First-principles data

crystal; case; theory; remark; result
NO3⁻ binding to [Mn(H2O)6]³⁺ in water (giving [Mn(NO3)(H2O)5]²⁺ + H2O); ligand, in any protonation state: nitrate; ωB97M-V/SMD//B3LYP-D4 with 12 explicit outer waters; "this method missed its lab check; the method's mean absolute error on like measurements is 2.5 log units"; "log10 of the binding constant at 25 °C -0.5; standard Gibbs energy of reaction at 25 °C 2.9 kJ/mol"
[Ir(H2O)6]³⁺(aq) + C6H5N3(aq) ⇌ [Ir(C6H5N3)(H2O)5]³⁺(aq) + H2O; ligand, in any protonation state: benzotriazole; r²SCAN-D4/SMD//B3LYP-D4 with 12 explicit outer waters; "the same calculation in ωB97M-V/SMD missed its lab check; the method's mean absolute error on like measurements is 2.9 log units"; log10 of the binding constant at 25 °C 10.4
formation of [Fe(C3H2O4)2(H2O)2]²⁻ from [Fe(C3H2O4)(H2O)4] and C3H2O4²⁻ with release of 2 H2O in aqueous solution; ligand, in any protonation state: malonate; PBE0-D3(BJ)/SMD//B3LYP-D4 with 12 explicit outer waters; "the same calculation in ωB97M-V/SMD missed its lab check; the method's mean absolute error on like measurements is 3.3 log units"; log10 of the binding constant at 25 °C 5.4
the aqueous equilibrium [Rh(H2O)6]³⁺ + C2O4²⁻ ⇌ [Rh(C2O4)(H2O)4]⁺ + 2 H2O; ligand, in any protonation state: oxalate; ωB97M-V/SMD//B3LYP-D4 with 12 explicit outer waters; "this method missed its lab check; the method's mean absolute error on like measurements is 2.5 log units"; "log10 of the binding constant at 25 °C 14.8; standard Gibbs energy of reaction at 25 °C -84.3 kJ/mol"
ligand-exchange equilibrium [In(H2O)6]³⁺ + C5H8NO2⁻ ⇄ [In(C5H8NO2)(H2O)4]²⁺ + 2 H2O in aqueous medium; ligand, in any protonation state: L-prolinate; LC-ωPBE-D3(BJ)/SMD//B3LYP-D4 with no outer waters; "the same calculation in ωB97M-V/SMD missed its lab check; the method's mean absolute error on like measurements is 10.4 log units"; log10 of the binding constant at 25 °C 20.5
formation of [Fe(C6H4O2)2]²⁻ from [Fe(C6H4O2)(H2O)4] and C6H4O2²⁻ with release of 4 H2O in aqueous solution; ligand, in any protonation state: catecholate; PBE0-D3(BJ)/SMD//B3LYP-D4 with no outer waters; "the same calculation in ωB97M-V/SMD missed its lab check; the method's mean absolute error on like measurements is 10.0 log units"; log10 of the binding constant at 25 °C 20.6
C7H5N2⁻ binding to [Ga(H2O)6]³⁺ in water (giving [Ga(C7H6N2)(OH)(H2O)4]²⁺ + H2O); ligand, in any protonation state: benzimidazole; r²SCAN-D4/SMD//B3LYP-D4 with no outer waters; "the same calculation in ωB97M-V/SMD missed its lab check; the method's mean absolute error on like measurements is 10.1 log units"; log10 of the binding constant at 25 °C 23.6
aqueous-phase ligand exchange [Au(C3H3O4)(OH)(H2O)2]⁺ + C3H2O4²⁻ → [Au(C3H2O4)2]⁻ + 3 H2O; ligand, in any protonation state: malonate; ωB97M-V/SMD//B3LYP-D4 with 12 explicit outer waters plus a DLPNO-CCSD(T) correction found without them; "the same calculation in ωB97M-V/SMD missed its lab check; the method's mean absolute error on like measurements is 2.3 log units"; log10 of the binding constant at 25 °C 10.1
aqueous equilibrium [Ru(SO4)(H2O)5] + SO4²⁻ ⇌ [Ru(SO4)2(H2O)4]²⁻ + H2O; ligand, in any protonation state: sulfate; LC-ωPBE-D3(BJ)/SMD//B3LYP-D4 with no outer waters; "the same calculation in ωB97M-V/SMD missed its lab check; the method's mean absolute error on like measurements is 10.4 log units; a structure keeps a stray imaginary mode"; log10 of the binding constant at 25 °C 7.6
ligand exchange reaction [Cu(C6H5N3)(H2O)5]²⁺ + C6H5N3 → [Cu(C6H5N3)2(H2O)4]²⁺ + H2O in water; ligand, in any protonation state: benzotriazole; ωB97M-V/SMD//B3LYP-D4 with no outer waters; "this method missed its lab check; the method's mean absolute error on like measurements is 9.3 log units; a structure keeps a stray imaginary mode"; "log10 of the binding constant at 25 °C 2.1; standard Gibbs energy of reaction at 25 °C -12.0 kJ/mol"
formation of [Au(CH3N5)2(OH)2]⁺ from [Au(CH3N5)(OH)(H2O)2]²⁺ and CH2N5⁻ with release of H2O in aqueous solution; ligand, in any protonation state: 5-aminotetrazolate; PBE0-D3(BJ)/SMD//B3LYP-D4 with 12 explicit outer waters; "the same calculation in ωB97M-V/SMD missed its lab check; the method's mean absolute error on like measurements is 3.3 log units"; log10 of the binding constant at 25 °C 11.5
aqueous-phase ligand exchange [Cu(H2O)4]⁺ + C7H3NO4²⁻ → [Cu(C7H3NO4)(H2O)]⁻ + 3 H2O; ligand, in any protonation state: dipicolinate; LC-ωPBE-D3(BJ)/SMD//B3LYP-D4 with no outer waters; "the same calculation in ωB97M-V/SMD missed its lab check; the method's mean absolute error on like measurements is 10.4 log units"; log10 of the binding constant at 25 °C 15.2